Computed values

## Ta(CH3)3(NH2)Cl2_ad on N-term. ε-TaN(10-11)
rev-vdW-DF2 results
remark: a bond is so stretched that an adsorbate may be little more than its pieces; a pose with a barely broken bond is lower; some starts fell apart, so it may be short-lived
q_Bader(ads): -0.98 e
change in work function due to adsorption of one adsorbate per 1.12 nm²: 0.96 eV

## bare W(110), N atom (in C4H12N2Ti; bonded to 2 C and Ti, and to W of the surface) of the adsorbed product of the step Ti(NMe2)3* → Ti(NMe2)2* + NMe2* (earlier: Ti(NMe2)4 dissociates at its bond to NMe2), coverage 0.88 per nm²
RPBE ΔSCF on r2SCAN+rVV10 geometries results
remark: its lab check passed, but had no case like this; the product may have lower forms
binding energy of the N 1s photoemission line (zero at the Fermi level, calibrated using one measured line): 398.51 eV

## layered hexagonal (held flat) AlN with Hf on 6.25% of the cation sites and compensating vacancies on 2.08% of the cation sites, clamped to the wurtzite phase's (0001) plane at +1% biaxial strain, one quasi-random Al44Hf3N48 cell
HSE06 on r2SCAN+rVV10 geometries results
remark: this method missed its lab check
computed energy gap (counting any defect levels): 3.93 eV

## the reaction SiI3CH3* → CH3* + SiI3* on Mo/Si-terminated tetragonal MoSi2(110)
rev-vdW-DF2 results
remark: a much lower path may exist
stretched C-Si bond length in the TS geometry (bond breaking): 2.53 Å
imaginary frequency of the transition state (magnitude, rigid slab): 396 cm^-1
net Bader charge of the adsorbate at the transition state: -0.69 e
zero-point energy correction to the forward activation energy: -0.10 eV